Task: estimate the r²SCAN result for CaMgSi2As4 (I-4).
Answer: calculated direct band gap 1.18 eV